Calculated properties

Q: What does G0W0@ωB97X-D3(BJ)//ωB97X-D3(BJ) give for gaseous SnF(dmamp) (name: (1-dimethylamino-2-methyl-2-propoxo)fluorotin) (remark: not checked against measurements)?
A: The binding energy of occupied level 14 (counted from the highest, with levels of like energy grouped) is 15.3 eV, the binding energy of occupied level 15 (counted from the highest, with levels of like energy grouped) is 16.8 eV, the binding energy of occupied level 16 (counted from the highest, with levels of like energy grouped) is 17.4 eV, the binding energy of occupied level 17 (counted from the highest, with levels of like energy grouped) is 18.2 eV, the binding energy of occupied level 18 (counted from the highest, with levels of like energy grouped) is 20.5 eV and the binding energy of occupied level 19 (counted from the highest, with levels of like energy grouped) is 22.2 eV.